## interstitial C at the Σ11 (113)[1-10] symmetric tilt grain boundary in L12 Al3Sc, solute concentration per unit boundary area: 0.9 nm⁻²
r2SCAN + Landauer transport results
remark: this method missed its lab check on pure metals' clean boundaries; may not be converged
specific resistance added to the clean boundary's: 0.090 fΩ m²
specific resistance: 1.83 fΩ m²
mean electron reflection probability: 51.2 %
Landauer conductance per area: 0.2793 ×10¹⁵ S/m²

## the reaction dmap* → CH3N(CH3)CH2C(CH3)O* + H* on Si-terminated NiSi2(111), dmap: 1-dimethylamino-2-propoxide
rev-vdW-DF2 results
remark: this method missed its lab check; the barrier may be too low, as DFT didn't follow the whole path
activation barrier from the adsorbed reactant: 1.60 eV